Calculated properties

Formula  Symmetry  System  experiment  Method  Remark  Result
GaAlN2  P4/mmm  (110) surface, 10.3 Å film  -  PET-MAD-S 1.6 (machine-learned potential)  -  E_surf 1.3 J/m^2
PtPdSi  C2/m  -  -  GGA-PBEsol  -  average volume per atom 15 Å3/atom
Na4ClF3  Pm-3m  -  -  optB88-vdW  -  average volume per atom 16 Å3/atom
ilmenite cobalt metatitanate  -  -  a = 5.068, c = 13.922 Å (ilmenite)  GGA-PBE  -  a-axis lattice constant 5.063 Å; unit-cell parameter c 14.00 Å
face-centered cubic gold(311) surface  -  film 8.6 angstroms in thickness  -  GGA-PBEsol  -  N(E) within ~0.2 eV of EF 0.322 states/eV per atom
ordered Ga0.5Al0.5As0.25P0.75  Fmm2  -  -  SevenNet-l3i5 (machine-learned potential)  -  polycrystalline transverse sound velocity 3.281 km s⁻¹; θD from the mean sound velocity 392.2 K
Rb5Sr2Bi3  I4/mmm  -  -  GGA-PBEsol  -  a-axis lattice constant 5.860 Å; unit-cell parameter c 26.89 Å; D_calc 4.422 g/cm³; mean nearest-neighbour distance 3.659 Å; minimum interatomic distance 3.404 Å
ordered In0.5GaAl0.5S3  Cm  two-dimensional crystal, 1 ML  -  vdW-DF2  doubtful  ionization potential 6.3 eV